DFT results

Sc2Te [I4/mmm], (001) in-plane biaxial strain of +3% by HSE06 hybrid DFT → lowest optical phonon at the zone centre (negative if imaginary) 85.87 cm⁻¹
In3Ga3N5As [P3m1] by DFT (PBEsol) (remark: without LO-TO splitting) → highest zone-center phonon frequency 697 cm⁻¹
Sr2Au [Fm-3m] by PET-OMAD-S (machine-learned potential) → lowest optical phonon at the zone centre (negative if imaginary) 84.72 cm⁻¹
Ag3AuTeSe [R3] by DFT (PBEsol) → shear modulus (Hill average) 11.97 GPa, Young's modulus (Hill average) 33.64 GPa, elastic constant C11 66.20 GPa, elastic constant C12 48.62 GPa, elastic constant C13 41.13 GPa
YAP (yttrium monoaluminate) by MACE-MPA-0+D3(BJ) (machine-learned potential) → highest zone-centre vibration of the computed cell 731.9 cm⁻¹
Sn2PbSi5 [Cm] by PET-MAD-S 1.6 (machine-learned potential) → formation energy 0.2 eV per atom
Ta2V [P4/nmm], on the lattice of Ta2Mo by r2SCAN meta-GGA (remark: without LO-TO splitting) → highest zone-center phonon frequency 216 cm⁻¹
RhCoPd2As2 [P-4m2] by PBEsol+SOC → density of states within about 0.2 eV of the Fermi level 0.177 states/eV per atom
ScAlTa2O8 [P2/m] by DFT (PBEsol) → transverse speed of sound in a polycrystal 3.909 km/s, elastic Debye temperature 582.7 K
Cu2NiSiO4 [P2/m] by HSE06 hybrid DFT → lowest optical phonon at the zone centre (negative if imaginary) 108.1 cm⁻¹
Hf2Ru6C [Fm-3m] by AM05 → density of states within about 0.2 eV of the Fermi level 1.037 states/eV per atom
Ca4MnFeN4 [Cm] by HSE06 hybrid DFT (remark: not the ground state; doubtful) → volume 16 Å³ per atom